Calculated properties

ordered In0.5Ga0.25Al0.25N (space group No. 6), +2% uniaxial strain along [010] by r2SCAN => maximum first-shell Al–neighbour separation r_max 2.001 Å, mean transverse normal strain -0.547 %
Al2As3BiGa2 (space group No. 6), +0.5% uniaxial strain along [100] by PBE => maximum first-shell Al–neighbour separation r_max 2.692 Å
theta-alumina, +1% biaxial strain in the (001) plane by PBE => maximum first-shell Al–neighbour separation r_max 2.035 Å, εzz (z normal to the (001) plane) -0.464 %
ordered Ga0.75Al0.25P0.5As0.5 (space group No. 25), -1% uniaxial strain along [001] by PBE => maximum first-shell Al–neighbour separation r_max 2.456 Å, mean transverse normal strain 0.306 %
AlB2Fe2 MAB phase, +1% biaxial strain in the (100) plane by PBE => maximum first-shell Al–neighbour separation r_max 2.297 Å, εzz (z normal to the (100) plane) -0.597 %
In3AlP4 (space group Amm2), +1% uniaxial strain along [010] by PBE => maximum first-shell Al–neighbour separation r_max 2.457 Å, mean transverse normal strain -0.267 %
AlCoPtNi (space group Pmmm), -1% uniaxial strain along [001] by PBEsol => maximum first-shell Al–neighbour separation r_max 2.595 Å, mean transverse normal strain 0.381 %
Ba3AlAs3 (space group Cmce), +1.5% biaxial strain in the (001) plane by PBEsol => maximum first-shell Al–neighbour separation r_max 2.525 Å, εzz (z normal to the (001) plane) -0.767 %